Simulation summary

crystal, system, theory, remark, result
first intermediate in the aqueous cleavage of the Si-Si bond of Si(SiH3)(OH)2-SiH3 (a cluster model of silicon) by OH⁻ with N(CH3)4⁺, "3 further explicit waters, etchant at 1 mol/L, its parts already together, associative path; at this point: adduct", ωB97M-V/SMD//B3LYP-D4, -, Si-Si Wiberg bond order (bond to the leaving group) 0.89; intrinsic atomic orbital charge on the central Si 1.12 e; intrinsic atomic orbital charge on the leaving Si 0.27 e
amorphous In-Ga-Zn oxide (In:Ga:Zn = 3:1:1), "O atom (bonded to 3 In and 1 Zn at 2.01 to 2.28 Å), defect-free, quenched sample 3", HSE06 on r2SCAN geometries, such values missed their lab check; a learned potential made the glass, quadrupole coupling C_Q of ¹⁷O -3.11 MHz
oxidation of the germanium model compound Ge(OH)3–GeH3 at its Ge–Ge bond with AcOOH in water, "3 additional explicit water molecules, 1 M etchant, stepwise oxidation", ωB97M-V/SMD//B3LYP-D4, this method missed its lab check; the change with temperature is unreliable; ωB97M-V's barriers for Ge and SiGe are far above those from measured etch rates, "Gibbs energy barrier at 80 °C (largest rise from the reactants or any minimum reached first) 132.7 kJ/mol; log10 of the Eyring rate per bond in s⁻¹ (80 °C, 1 mol/L of etchant) -6.8"
H:Si(001)-2×1, "gain peak (mostly the Ge-H stretch of GeH bonded to two Si) in the infrared difference spectrum (after less before, reacting groups only, field normal to the surface, 20 cm-1 line width) of the step H* + H* → H2(g) (with both atoms from the first of two neighbouring top atoms that aren't dimerised (SiH-H and GeH-H); each site atom also has an outer H), simulation cell of 2.4 nm²", r2SCAN+rVV10, "not checked against measurements; this method's intensities are noisy on Si and Ge, and weak ones by twofold or more; the product may have lower forms", "infrared intensity gained (per cell, as that of one line of the same height) 25 km/mol"
H2O2 adsorbate on the clean (111) surface of rhodium, "undissociated, 1.01 molecules/nm²", rev-vdW-DF2, "the same calculation in r2SCAN+rVV10 missed its lab check; at best metastable, as a reacted form is lower in r2SCAN+rVV10", adsorption energy (negative if bound) -0.63 eV
isolated neutral O–Ne atom pair, "lowest-lying state found, measured from the free-atom dissociation limit", scalar-relativistic ωB97M-V, not checked against measurements, interaction energy (0.07 Å apart) 10410.6 eV; interaction energy (0.1 Å apart) 6188.1 eV; interaction energy (0.125 Å apart) 4337.1 eV; interaction energy (0.15 Å apart) 3188.5 eV; interaction energy (0.2 Å apart) 1920.9 eV; interaction energy (0.25 Å apart) 1262.7 eV
CH2C(CH)CH2* + O* -> CH2C(C)CH2* + OH* on Mo (111), -, RPBE//rev-vdW-DF2, not checked against measurements, reaction energy (each species adsorbed separately) 0.00 eV
amorphous indium-gallium oxide (1:2 In:Ga), "In atom (neighbours O at 2.14, 2.17, 2.18, 2.19, 2.24 and 2.32 Å; nearest metal Ga at 3.10 Å; 4.77 Å from the defect) at an O vacancy holding one H (charge 0; as H on metal; the missing O was bonded to 2 In and 1 Ga; nearest metals Ga at 1.6 Å, In at 2.2 Å, In at 2.7 Å, Ga at 3.1 Å and Ga at 3.4 Å)", HSE06 on r2SCAN geometries, a learned potential made the glass; this form is never the stable one in HSE06, net s spin on the atom (in its PAW sphere) 0.003 electrons; net p spin on the atom (in its PAW sphere) 0.002 electrons; net d spin on the atom (in its PAW sphere) 0.001 electrons
"H-adsorbed a-InGaZnO4 (surface density 12.0 H nm⁻², no preadsorbed species)", cell area 1.16 nm², r2SCAN+rVV10, "a rebuilt layer, which a real surface needn't reach; one patch of a glass that a learned potential made", mean Bader charge (added H bonded to 1 O) 0.61 e; mean H-O bond length (added H bonded to 1 O) 0.978 Å
a-SiO2 with an OH site density of 4.1 sites/nm², "reaction [CH3O3S]* + Ru(tmm)(CO)3 → [CH3O3S]Ru(tmm)(CO)2* + CO (Ru(tmm)(CO)3 = tricarbonyl(trimethylenemethane)ruthenium) at a full inhibitor layer of methanesulfonic acid (bound by MeSO3H + OH* → CH3SO3* + H2O; 3.4 per nm²), less one molecule per cell,, supercell area of 1.45 nm²", r2SCAN+rVV10, an unconfirmed saddle; one patch of a glass that a learned potential made; the slab has a lower form, reacting Ru-O distance at the transition state 2.82 Å; reacting Ru-C distance at the transition state 3.05 Å
Cr(110)/wz-GaN(0001)/Cr(110) heterostructure under short-circuit conditions, "8 cation planes thick, bcc Cr strained to fit the film, single domain, at the interface that the polarization points toward", r2SCAN+rVV10, not checked against measurements; an interface reacted; the film reconstructed here, areal density of contacts from the film's Ga to the electrode's Cr 29.7 per nm²; shortest length of contacts from the film's Ga to the electrode's Cr 2.54 Å; mean length of contacts from the film's Ga to the electrode's Cr 2.79 Å
OZn, "complex of a Cu-for-Zn substitution and a missing Zn atom, charge +1, spin 2, about C1 symmetry, nucleus: O with 1 Cu at 1.94 Å and 3 Zn at 1.94 to 2.01 Å, 1.94 Å from the atom with the most spin", HSE06 hybrid DFT, the ground state is unsure; sensitive to the k-mesh, principal ¹⁷O hyperfine value (smallest in size) 0.73 MHz; principal ¹⁷O hyperfine value (middle in size) -3.35 MHz; principal ¹⁷O hyperfine value (largest in size) -5.61 MHz; core-polarization part of the isotropic ¹⁷O hyperfine coupling 2.84 MHz
the gas-phase dissociative electron attachment e⁻ + HfCl3(NH3) → HfCl2(NH3)⁻ + Cl, -, r2SCAN-D4//ωB97X-D3(BJ), not checked against measurements, thermochemical threshold energy at 0 K 4.91 eV
amorphous indium-gallium oxide (3:1 In:Ga), "Ga atom (bonded to 5 O; 3.46 Å from the defect) at interstitial H (charge -1; as H on metal; nearest metals In at 1.8 Å, In at 2.0 Å, Ga at 3.3 Å, Ga at 3.4 Å and Ga at 3.5 Å)", LAK on r2SCAN geometries, "such values missed their lab check; a learned potential made the glass; usually not the lowest form at this charge; includes a lasting rearrangement of the glass; the sign means little, as η is near 1", quadrupole coupling C_Q of ⁷¹Ga -18.0 MHz
clean cubic TaN(100) in a distorted geometry, "surface Ta atom (bonded to 5 N, and to C of the adsorbate; 0.5 Å below the adsorbate-free surface's top heavy atom) beside reacted CF4 (split into CF2 (on Ta) and 2 × F (on Ta)), areal coverage of 0.65 per square nanometer", PBEsol ΔSCF on r2SCAN+rVV10 geometries, "its lab check passed, but had no case like this; the thin slab distorts; the surface is metastable, as it has a lower form; the slab is probably too thin, so it may be 0.4 eV off; its calibration, in a metal, may not carry over; other products may be lower", "core-level Ta 4f7/2 binding energy (from the Fermi level, calibrated to one measured line) 23.29 eV"
clean Ru(0001) vs. AlN(0001) with 75% of the surface Al atoms terminated by NH2 and 25% by NH3, "initial uptake of bis(ethylcyclopentadienyl)ruthenium after the inhibitor acetylacetone (enol) (100 Pa; a full layer wherever it stays), precursor pressure of 10 Pa", transition-state theory on rev-vdW-DF2//r2SCAN+rVV10 (no better than guessing on published processes), "this method missed its lab check on sticking probabilities; first steps on ideal surfaces, not a film's selectivity; this approach missed its lab check on selectivity; uptake on AlN may be too low; uptake on Ru(0001) is rough", log10 of the uptake rate on Ru(0001) over that on AlN (150 °C) 31.7; log10 of the uptake rate on Ru(0001) over that on AlN (250 °C) 25.4; log10 of the uptake rate on Ru(0001) over that on AlN (350 °C) 21.2
isolated neutral Ge–Ta atom pair, "lowest-lying state found, measured from the free-atom dissociation limit", scalar-relativistic Hartree-Fock, not checked against measurements, interaction energy (0.35 Å apart) 8111.1 eV; interaction energy (0.4 Å apart) 5483.8 eV; interaction energy (0.45 Å apart) 3845.1 eV; interaction energy (0.5 Å apart) 2765.9 eV; interaction energy (0.6 Å apart) 1471.5 eV; interaction energy (0.7 Å apart) 805.1 eV
the aqueous equilibrium [Sb(OH)4]⁻ + H3PO4 ⇌ [Sb(HPO4)(OH)2(H2O)]⁻ + H2O, "ligand, in any protonation state: phosphate", ωB97M-V/SMD//B3LYP-D4 with no outer waters, "not checked against measurements, and ωB97M-V/SMD's mean absolute error on binding constants is 8.1 log units", log10 of the equilibrium constant at 25 °C 14.6; standard Gibbs energy of reaction at 25 °C -83.5 kJ/mol
amorphous indium gallium zinc oxide with an atomic ratio of In:Ga:Zn = 5:1:6, "In atom (with a share of the trapped electrons; neighbours O at 2.12, 2.14 and 2.25 Å; nearest metal In at 2.98 Å; 2.99 Å from the defect) at an O vacancy holding one H (charge -1; as H on metal; the missing O was bonded to 1 In, 1 Ga and 1 Zn; nearest metals Ga at 1.8 Å, Zn at 2.1 Å, In at 2.7 Å, In at 3.0 Å and Zn at 3.0 Å)", LAK ΔSCF on r2SCAN geometries, "not checked against measurements; a learned potential made the glass; it may ionize in a larger cell; metals trap two of the electrons, and in HSE06 such forms are almost never as stable as charge +1; includes a lasting rearrangement of the glass; without the cell's charged background, about 0.2 eV higher per unit of positive charge", core-level In 3d binding-energy shift (relative to its element's mean in the defect-free film) -0.34 eV
yttrium aluminum garnet (Al5O12Y3), "Zn-for-Y substitution, atoms exchanged with reservoirs of the pure elements", rev-vdW-DF2 with HSE06 band edges, not checked against measurements, formation energy with Fermi level in mid gap 6.92 eV; most stable charge with Fermi level in mid gap -1 e
GaN, "W at an interstitial site, charge +3, spin 1/2, about Cs symmetry, nucleus: Ga with 3 N at 1.94 to 1.95 Å, 1 W at 2.40 Å and 5 Ga at 2.48 to 2.56 Å, part of the defect, 2.4 Å from the atom with the most spin", DD-PBE0 on HSE06 geometries, the isotropic part lacks core polarization, isotropic ⁶⁹Ga hyperfine coupling a -447 MHz; axial ⁶⁹Ga hyperfine coupling b (A∥ = a + 2b) -9.72 MHz
dissociative splitting of N2(ads) to 2 N(ads) over Al-terminated Al3Ti (110), -, RPBE//rev-vdW-DF2, -, energy of the transition state relative to the gas-phase reactant 0.48 eV
gas-phase DEA pathway of Fe(CO)4(OH2) with Fe(CO)4⁻ as the ionic fragment and H2O as the neutral fragment, -, B2GP-PLYP-D3(BJ)//ωB97X-D3(BJ), not checked against measurements; the double hybrid and the other functionals disagree; spin-contaminated, thermochemical threshold energy at 0 K -0.54 eV
the reaction Ir(EtCp)(cod)* → Ir(cod)* + (EtCp)* on Ir(111) precovered with 5.0 O per nm², "1.61 nm² cell, cod: 1,5-cyclooctadiene", optB88-vdW//rev-vdW-DF2, the same calculation in rev-vdW-DF2 missed its lab check on clean surfaces' barriers; the saddle is mainly another motion than the bond's breaking; the clean surface's value is doubtful, "energy of the transition state less that on the clean surface, both relative to the gas -0.15 eV"
the reaction SiI3CH3* → CH3* + SiI3* on Cu(111), -, optB88-vdW//rev-vdW-DF2, "the same calculation in rev-vdW-DF2 missed its lab check; the path may rise further; only an estimate, as no saddle converged; further bonds break past the saddle; the top lies below the separated reactants or products", activation barrier from the adsorbed reactant 0.02 eV; energy of the transition state relative to the gas-phase reactant -0.92 eV
O-deficient site (V_O) with added N close to the a-Al2O3/a-InGaZnO4 interface, "2.5 Å deep in a-InGaZnO4, measured from interface 2", HSE06 hybrid DFT, one site in one model; includes a wider rearrangement of the stack; an unsure charge correction; this method missed its lab check, transition level above valence band of amorphous InGaZnO4 (+3/+2) 1.50 eV
conversion of adsorbed Al(CH3)2 and adsorbed CoCl2 into adsorbed Al(CH3)2Cl and adsorbed CoCl on Al/Co-terminated CoAl(110), -, harmonic transition-state theory on optB88-vdW//rev-vdW-DF2, "the same calculation in rev-vdW-DF2 missed its lab check on barriers; the program warned about an electronic state; the saddle has no imaginary mode on a rigid slab; close to its periodic image, so may depend on the cell's size; a lower path, on which other bonds change too, may exist; the barrier may be too low, as DFT didn't follow the whole path", "log10 of the backward rate constant in s⁻¹ (300 °C, per site at unit coverages) 5.7"
"aqueous conversion of [Cd(NO3)(H2O)5]⁺ (distorted pentagonal bipyramidal, singlet, ligand bound by 2 O) to [Cd(NO3)(H2O)4]⁺ (octahedral, singlet, ligand bound by 2 O)", "balanced by liquid water; ligand, in any protonation state: nitrate", r2SCAN-D4/SMD//B3LYP-D4 with no outer waters, not checked against measurements, standard Gibbs energy change at 25 °C 11.2 kJ/mol
MoSe2(bottom)/MoSe2(middle)/WSe2(top) trilayer in AbA CaC AcA registry, "anion positions in capital letters, lowest plane first, strained to remove the lattice mismatch", rev-vdW-DF2 with spin-orbit coupling, not checked against measurements, share of the conduction band minimum on layer 2 from the bottom 57 %; share of the conduction band minimum on layer 3 from the bottom 17 %
Ru(0001) slab with an ordered (2×2) overlayer of O adatoms in threefold hcp positions (¼ monolayer), "Hf atom (in C11H13Hf; bonded to 11 C, and to O of the surface) of reacted HfCp2Me2 (split into C11H13Hf (on O) and CH3 (on Ru)), areal coverage of 0.99 per square nanometer", RPBE ΔSCF on r2SCAN+rVV10 geometries, not checked against measurements; other products may be lower; less sure for a transition metal in a compound, "core-level Hf 4f7/2 binding-energy shift (relative to Hf bonded to 12 C in gaseous HfCp2Me2, after adding the adsorbate-free surface's work function) -0.22 eV"
one Ta atom on a free-standing trigonal-prismatic (1H) WSe2 monolayer lacking one Se atom in the upper face and the Se atom directly beneath it, -, rev-vdW-DF2 on r2SCAN+rVV10 geometries, not checked against measurements; leaving the opening costs more, barrier to pass through the sheet from where it lands 2.29 eV
isolated neutral La–Hf atom pair, "lowest-lying state found, measured from the free-atom dissociation limit", scalar-relativistic Hartree-Fock, "not checked against measurements; lacks spin-orbit coupling, which matters here", interaction energy (1.8 Å apart) 12.43 eV; interaction energy (2 Å apart) 5.115 eV; interaction energy (2.2 Å apart) 1.970 eV; interaction energy (2.4 Å apart) 0.733 eV